First-principles data

r²SCAN+rVV10 gives Cs₂TeAt₆ [No. 225] a mean Bader charge (Cs) of 0.82 e, a mean Bader charge (Te) of 0.60 e and a mean Bader charge (At) of -0.38 e.
DFT (r2SCAN) predicts that BaPd₂S₃ [No. 92] has a mean Bader charge (Ba) of 1.53 e, a mean Bader charge (Pd) of 0.31 e and a mean Bader charge (S) of -0.71 e.
r²SCAN+rVV10 predicts that C₁₄H₁₀CdN₂O₅ [No. 13] has a mean Bader charge (N) of -0.49 e, a mean Bader charge (H) of 0.20 e, a mean Bader charge (Cd) of 1.42 e, a mean Bader charge (C) of 0.28 e and a mean Bader charge (O) of -1.26 e.
r²SCAN+rVV10 predicts that ordered Mg₀.₇₅Zn₀.₂₅Po [No. 215] has a mean Bader charge (Mg) of 1.56 e, a mean Bader charge (Zn) of 0.53 e and a mean Bader charge (Po) of -1.30 e.
DFT (r2SCAN) predicts that CaRh₂Ga₂ [No. 129] has a mean Bader charge (Ca) of 1.44 e, a mean Bader charge (Rh) of -0.99 e and a mean Bader charge (Ga) of 0.27 e.
DFT (r2SCAN) predicts that Hf3Ru4Sb [R-3m] has a mean Bader charge (Hf) of 1.62 e, a mean Bader charge (Ru) of -1.21 e and a mean Bader charge (Sb) of -0.02 e.
DFT (r2SCAN) predicts that Zr₂TiZnC [No. 123] has a mean Bader charge (Zr) of 1.39 e, a mean Bader charge (Ti) of 1.18 e, a mean Bader charge (Zn) of -1.54 e and a mean Bader charge (C) of -2.43 e.
DFT (r2SCAN) predicts that Na₃BrCl₂ [No. 164] has a mean Bader charge (Na) of 0.88 e, a mean Bader charge (Br) of -0.87 e and a mean Bader charge (Cl) of -0.89 e.
r²SCAN+rVV10 predicts that Y6BiAs4 [Cmcm] has a mean Bader charge (Y) of 1.62 e, a mean Bader charge (Bi) of -1.87 e and a mean Bader charge (As) of -1.96 e.
r²SCAN+rVV10 gives Sr4PCl5 [Immm] a mean Bader charge (Sr) of 1.56 e, a mean Bader charge (P) of -2.01 e and a mean Bader charge (Cl) of -0.84 e.
DFT (r2SCAN) gives Mg3Au2Ge [P4/mmm] a mean Bader charge (Mg) of 1.61 e, a mean Bader charge (Au) of -1.70 e and a mean Bader charge (Ge) of -1.43 e.
r²SCAN+rVV10 predicts that K2LiVSe4 [Fddd] has a mean Bader charge (K) of 0.83 e, a mean Bader charge (Li) of 0.87 e, a mean Bader charge (V) of 1.42 e and a mean Bader charge (Se) of -0.99 e.